Compound	Symmetry	System	Method	V/N [Å3/atom]
CoPtNi2Si4	Pm, no. 6	uniaxial strain ε = +0.8% along [100]	GGA-PBE	12.9